Calculated properties

We ran PBE+rVV10L on SrCaHfRuO6 in I-4 (remark: doubtful: the cell and its end members may not have kept one structure) and found that its energy of mixing from Sr2HfRuO6 and Ca2HfRuO6 in the I4/m structure is 4.856 meV/atom.